DFT results

Task: estimate the r2SCAN meta-GGA result for Rb₂(PF₆)Cl (No. 12).
Answer: electron mass (at 2° from a) 0.52 m_e and electron mass (across that direction) 0.54 m_e

Task: estimate the r2SCAN+U result for Ba₂V₅O₈(PO₄)₄ (No. 8).
Answer: electron mass (along c) 1.3 m_e

Q: What does r2SCAN+rVV10 give for RbK₂TaSe₄ (No. 121)?
A: The electron mass (in the ab plane) is 1.1 m_e and the electron mass (along c) is 0.87 m_e.

Task: estimate the r2SCAN meta-GGA result for PmNpO₄ (No. 127).
Answer: electron mass (in the ab plane) 3.2 m_e and electron mass (along c) 8.1 m_e

Task: estimate the r2SCAN+rVV10 result for Ba2As2Te5 (P21).
Answer: electron mass (at 10° from a) 0.25 m_e, electron mass (at 10° from the normal to the ab plane) 0.80 m_e and electron mass (along b) 2.4 m_e

Task: estimate the r2SCAN meta-GGA result for LaYZn₂As₂O₂ (No. 99).
Answer: electron mass (in the ab plane) 0.20 m_e and electron mass (along c) 1.4 m_e

Q: What does r2SCAN meta-GGA give for α-trizinc bis(orthophosphate) (No. 15)?
A: The electron mass (at 5° from a) is 0.44 m_e, the electron mass (along b) is 0.45 m_e and the electron mass (at 5° from the normal to the ab plane) is 0.49 m_e.

Q: What does r2SCAN+rVV10 give for NaBaPS₄ (No. 11)?
A: The electron mass (along b) is 0.58 m_e, the electron mass (at 17° from [10−1]) is 0.67 m_e and the electron mass (at 2° from [101]) is 3.4 m_e.

Q: What does r2SCAN meta-GGA give for Na₃AgNp₃S₈ (No. 166)?
A: The electron mass (in the ab plane) is 11 m_e and the electron mass (along c) is 33 m_e.

Task: estimate the r2SCAN meta-GGA result for V₂O₃(SO₄)₂ (No. 14).
Answer: electron mass (along [101]) 13 m_e, electron mass (along b) 23 m_e and electron mass (at 2° from [10−1]) 37 m_e

Q: What does r2SCAN meta-GGA give for Li₂CeSbS₄ (No. 74)?
A: The electron mass (along a) is 0.43 m_e, the electron mass (along c) is 1.1 m_e and the electron mass (along b) is 1.9 m_e.

Q: What does r2SCAN+rVV10 give for TlSnS3 (P-1)?
A: The electron mass (at 20° from [111]) is 0.36 m_e, the electron mass (at 15° from a) is 0.84 m_e and the electron mass (at 14° from [01−1]) is 0.98 m_e.

Q: What does r2SCAN meta-GGA give for PbFCl-type NdSF?
A: The electron mass (in the ab plane) is 0.31 m_e and the electron mass (along c) is 0.93 m_e.

Q: What does r2SCAN meta-GGA give for La2CuAlSe5 (Cmc21)?
A: The electron mass (along a) is 0.50 m_e, the electron mass (along c) is 1.2 m_e and the electron mass (along b) is 2.2 m_e.

Task: estimate the r2SCAN+rVV10 result for KGaGeSe₃ (No. 63).
Answer: electron mass (along c) 0.084 m_e, electron mass (along a) 0.33 m_e and electron mass (along b) 12 m_e

Q: What does r2SCAN+rVV10 give for Fr2Zn2S3 (C2/m)?
A: The electron mass (at 14° from a) is 0.21 m_e, the electron mass (along b) is 0.22 m_e and the electron mass (at 14° from the normal to the ab plane) is 0.34 m_e.

Task: estimate the r2SCAN+rVV10 result for BaSrCdSb2 (Cmc21).
Answer: electron mass (along a) 0.13 m_e, electron mass (along c) 0.69 m_e and electron mass (along b) 0.90 m_e

Q: What does r2SCAN+U give for AgMnPO4 (P-1)?
A: The electron mass (at 17° from b) is 0.44 m_e, the electron mass (at 17° from the normal to the ab plane) is 0.60 m_e and the electron mass (at 12° from a) is 0.63 m_e.

Q: What does r2SCAN meta-GGA give for PbGdCuS₃ (No. 63)?
A: The electron mass (along a) is 0.71 m_e, the electron mass (along b) is 0.81 m_e and the electron mass (along c) is 3.8 m_e.

Task: estimate the r2SCAN+rVV10 result for lutetium oxychloride (No. 166).
Answer: electron mass (in the ab plane) 0.93 m_e

Task: estimate the r2SCAN+rVV10 result for LaYH₂Cl₄ (No. 187).
Answer: electron mass (in the ab plane) 3.4 m_e

Task: estimate the r2SCAN+rVV10 result for RbYGeS₃ (No. 11).
Answer: electron mass (along b) 0.18 m_e, electron mass (at 12° from a) 5.0 m_e and electron mass (at 12° from the normal to the ab plane) 19 m_e

Q: What does r2SCAN+rVV10 give for C₁₀H₁₀ClFN₂OS (No. 2)?
A: The electron mass (along b) is 3.6 m_e and the electron mass (at 2° from a) is 18 m_e.

Task: estimate the r2SCAN+rVV10 result for C₅H₇ClN₂O₃S (No. 14).
Answer: electron mass (along c) 5.5 m_e and electron mass (along b) 9.2 m_e